Computed values

At the r²SCAN level, Zr2CuGa3 in Fmmm shows an interband ε_2 at 3 eV of 16 and an interband ε_2 at 5 eV of 12.
According to r²SCAN, tetragonal Y2AuGa in No. 123 has a D(E_F) with spin-orbit interaction of 0.48 per eV per atom.
According to r²SCAN, orthorhombic Ca4Ni13C4 in No. 65 has a NN C–C separation of 1.34 Å, a NN Ni–C separation of 1.87 Å, a NN Ni–Ni separation of 2.39 Å, a NN Ca–C separation of 2.69 Å and a NN Ca–Ni separation of 2.70 Å.
At the r2SCAN+U level, LaCeTi2O6 in Pmn21 shows a La 5d electron count per atom (filled states) of 1.2, a La 5d-band center vs. VBM (occupied states) of -5.52 eV, a La 4f electron count per atom (filled states) of 0.2, a La 4f-band center vs. VBM (occupied states) of -4.37 eV, a Ce 5d electron count per atom (filled states) of 1.2 and a Ce 5d-band center vs. VBM (occupied states) of -5.51 eV.